Simulation summary

Formula & Symmetry & Method & Formation energy from the elements [eV/atom] \\
\hline
Ti5VGa2 & P-4m2 & DFT-r2SCAN & -0.32 \\